Simulation summary

crystal; space group; case; theory; remark; result
IrAl; Pm-3m; free-standing wire, 1.33 nm across and running along [111],, 54 atoms per repeat, as Al27Ir27; RPBE on rescaled r²SCAN geometries; not checked against measurements; "E − E_bulk per atom at 0 K 0.528 eV per atom; excess energy per unit nominal surface area at 0 K 2.05 J/m^2"
Ag; Fm-3m; free-standing wire, 1.55 nm across and running along [100],, 45 atoms per repeat; PBEsol on rescaled r²SCAN geometries; not checked against measurements; "E − E_bulk per atom at 0 K 0.329 eV per atom; excess energy per unit nominal surface area at 0 K 1.21 J/m^2"
Cu; Fm-3m; free-standing (100) nanofilm (thickness 1.43 nm), 8 atomic layers; RPBE on rescaled r²SCAN geometries; not checked against measurements; "E − E_bulk per atom at 0 K 0.128 eV per atom; excess energy per unit nominal surface area at 0 K 1.22 J/m^2"
Pd₂Si; P-62m; free-standing (0001) nanofilm (thickness 0.19 nm), 1 atomic layer, both faces Pd/Si-terminated and cut 1.75 Å above the next Pd/Si layer; RPBE on rescaled r²SCAN geometries; not checked against measurements; "excess energy with respect to bulk at 0 K with diamond-cubic silicon as the reference for surplus atoms 1.108 eV per atom; excess energy per unit nominal surface area at 0 K with diamond-structure silicon as the reference for surplus atoms 1.19 J/m^2"
Ir; Fm-3m; free-standing wire, 0.43 nm across and running along [100],, 4 atoms per repeat; RPBE on rescaled r²SCAN geometries; not checked against measurements; "E − E_bulk per atom at 0 K 2.462 eV per atom; excess energy per unit nominal surface area at 0 K 2.95 J/m^2"
NbAs; I4₁md; free-standing wire, 0.43 nm across and running along [110],, 4 atoms per repeat, as Nb2As2; r2SCAN meta-GGA; "not checked against measurements; magnetic here, unlike the bulk, perhaps spuriously"; "E − E_bulk per atom at 0 K 1.684 eV per atom; excess energy per unit nominal surface area at 0 K 1.63 J/m^2"
NiSi₂; Fm-3m; free-standing wire, 1.97 nm across and running along [110],, 89 atoms per repeat, as Ni30Si59; r2SCAN meta-GGA; not checked against measurements; "energy ΔE above the bulk crystal at T = 0 K with Ni metal as the reservoir for atoms in excess of stoichiometry 0.238 eV per atom; excess energy per unit nominal surface area at 0 K with metallic nickel as the reference for surplus atoms 1.44 J/m^2"
TiSi₂; Fddd; free-standing wire, 0.56 nm across and running along [001],, with a the shortest axis and c the longest, 15 atoms per repeat, as Ti5Si10; RPBE on rescaled r²SCAN geometries; "not checked against measurements; partly reconstructed from the ideal cut"; "E − E_bulk per atom at 0 K 0.936 eV per atom; excess energy per unit nominal surface area at 0 K 1.47 J/m^2"
ZrN; Fm-3m; free-standing (111) nanofilm (thickness 0.4 nm), 3 atomic layers, both faces Zr-terminated; PBEsol on rescaled r²SCAN geometries; not checked against measurements; "energy ΔE above the bulk crystal at T = 0 K with Zr metal as the reservoir for atoms in excess of stoichiometry 0.700 eV per atom; excess energy per unit nominal surface area at 0 K with metallic zirconium as the reference for surplus atoms 1.88 J/m^2"
Ru; P6₃/mmc; free-standing (11-20) nanofilm (thickness 0.27 nm), 2 atomic layers; r2SCAN meta-GGA; "not checked against measurements; magnetic here, unlike the bulk, perhaps spuriously"; "E − E_bulk per atom at 0 K 1.886 eV per atom; excess energy per unit nominal surface area at 0 K 3.02 J/m^2"
Mo; Im-3m; free-standing wire, 1.26 nm across and running along [100],, 25 atoms per repeat; PBEsol on rescaled r²SCAN geometries; not checked against measurements; "E − E_bulk per atom at 0 K 1.033 eV per atom; excess energy per unit nominal surface area at 0 K 3.37 J/m^2"
Ta; Im-3m; free-standing (110) nanofilm (thickness 1.4 nm), 6 atomic layers; r2SCAN meta-GGA; not checked against measurements; "E − E_bulk per atom at 0 K 0.411 eV per atom; excess energy per unit nominal surface area at 0 K 2.55 J/m^2"
NbSi₂; P6₂22; free-standing wire, 0.84 nm across and running along [2-1-10],, 18 atoms per repeat, as Nb6Si12; RPBE on rescaled r²SCAN geometries; "not checked against measurements; partly reconstructed from the ideal cut"; "E − E_bulk per atom at 0 K 0.782 eV per atom; excess energy per unit nominal surface area at 0 K 1.76 J/m^2"
Pt; Fm-3m; free-standing (110) nanofilm (thickness 3.05 nm), 22 atomic layers; RPBE on rescaled PBEsol geometries; not checked against measurements; "E − E_bulk per atom at 0 K 0.103 eV per atom; excess energy per unit nominal surface area at 0 K 1.62 J/m^2"
NbP; I41md; free-standing 0.61 nm diameter [100] nanowire, 6 atoms per repeat, as Nb3P3; RPBE on rescaled r²SCAN geometries; not checked against measurements; "E − E_bulk per atom at 0 K 1.011 eV per atom; excess energy per unit nominal surface area at 0 K 1.51 J/m^2"
WSi₂; I4/mmm; free-standing (101) nanofilm (thickness 1.78 nm), 18 atomic layers, both faces Si-terminated and cut 0.99 Å above the next W layer; RPBE on rescaled r²SCAN geometries; not checked against measurements; "E − E_bulk per atom at 0 K 0.187 eV per atom; excess energy per unit nominal surface area at 0 K 1.95 J/m^2"